First-principles data

compound, symmetry, functional, result
AlPS4 (aluminum thiophosphate), I-4, HSE06 hybrid DFT, computed band gap Eg 3.22 eV
Tl2Pd3Se2, R-3m, r2SCAN+rVV10, net magnetic moment μ 0.00 μB/atom